DFT results

| formula | space group | method | remark | computed band gap E_g [eV] | expt. |
|---|---|---|---|---|---|
| orthorhombic Ta-W-Mo compound TaW2Mo | No. 51 | r²SCAN | - | 0.00 | - |
| CaTa2O6 | Pnma | HSE06 | - | 5.12 | CaTa2O6 (phase not stated): band gap 4.0 eV |
| trigonal Ag-Cd-Al compound Ag4CdAl3 | No. 156 | r²SCAN | - | 0.00 | - |
| LiZnBeAlS4 | Pc | G0W0 with spin-orbit coupling | - | 5.39 | - |
| Cs2KGdH6 | Fm-3m | HSE06 | - | 3.56 | - |
| cubic ScSr2AsO6 | No. 225 | HSE06 | - | 5.25 | - |
| orthorhombic barium gold germanide (Ba2Au2Ge) | No. 63 | r²SCAN | - | 0.00 | - |
| orthorhombic TaO5As | No. 36 | HSE06 | - | 4.96 | - |
| monoclinic WBiBaKO6 | No. 11 | DD-r²SCANH with spin-orbit coupling | - | 4.14 | - |
| triclinic WO3 | P-1 | DD-RSH-CAM with spin-orbit coupling | - | 3.93 | band gap 2.6 eV (δ (triclinic), before transition to ε phase near -40 C) |
| tetragonal potassium aluminum selenide (KAlSe2) | No. 140 | HSE06 | - | 3.89 | - |
| monoclinic MgSc8S16H6 | No. 5 | HSE06 | - | 2.79 | - |
| rhombohedral Mg4As2Te | No. 166 | HSE06 | - | 0.76 | - |
| triclinic Rb6SbTe5O11F7 | No. 2 | HSE06 | - | 4.90 | - |
| triclinic GeSi16Se15S16 | No. 1 | vdW-DF3-opt2 | - | 1.84 | - |
| monoclinic Be2ZnMgSe3S | No. 6 | HSE06 | - | 3.72 | - |
| La4Nd2O9 | C2/m | r²SCAN | 4f levels left out | 3.83 | - |
| triclinic BaCa2O6 | No. 2 | HSE06 | - | 4.98 | - |
| Cu16OsSi7O24 | Pm | B3LYP | - | 2.36 | - |
| monoclinic hafnium tin oxide (Hf7SnO16) | No. 3 | HSE06 | - | 5.76 | - |
| CsSeH | Pnna | HSE06 | - | 3.88 | - |
| orthorhombic barium yttrium copper selenide (BaYCuSe3) | No. 63 | DD-r²SCANH with spin-orbit coupling | - | 2.03 | - |
| cubic Mg6GeO8 | No. 225 | HSE06 | - | 6.23 | - |
| cubic B2O3 | No. 220 | HSE06 | - | 7.50 | B2O3 (amorphous): optical gap 7.2 eV (UV absorption edge) |